Calculated properties

formula; symmetry; method; L* value; color coordinate a*; yellowness (b*); C*
CoNi3Cu; R3m; r2SCAN meta-GGA; 85; 1; 2; 2
PuPdPt2; No. 123; r2SCAN meta-GGA; 79; -2; 0.00; 2